Task: estimate the HSE06 hybrid DFT result for a Fe–vacancy defect pair (Fe(Ga)–v(N)) in gallium(III) nitride (GaN) (charge +3, spin 5/2, about C3v symmetry, nucleus: Ga with 4 N at 1.94 to 1.96 Å, 4.11 Å from the atom with the most spin, mean of 3 alike) (remark: the isotropic part lacks core polarization).
Answer: smallest-magnitude principal value of the ⁶⁹Ga hyperfine tensor 0.10 MHz, middle principal value of A(⁶⁹Ga) by magnitude -0.67 MHz and largest-magnitude principal value of the ⁶⁹Ga hyperfine tensor -0.69 MHz

Task: estimate the HSE06 hybrid DFT result for a Ge–vacancy defect pair (Ge(Ga)–v(Ga)) in β-gallia (charge 0, spin 1, on the Ga site with 4 O at a mean 1.84 Å and the Ga site with 4 O at a mean 1.84 Å, about C2h symmetry, nucleus: Ga with 6 O at 1.92 to 2.11 Å, 3.47 Å from the atom with the most spin, mean of 2 alike) (remark: the isotropic part lacks core polarization).
Answer: smallest-magnitude principal value of the ⁶⁹Ga hyperfine tensor -0.56 MHz, middle principal value of A(⁶⁹Ga) by magnitude -1.06 MHz and largest-magnitude principal value of the ⁶⁹Ga hyperfine tensor -1.31 MHz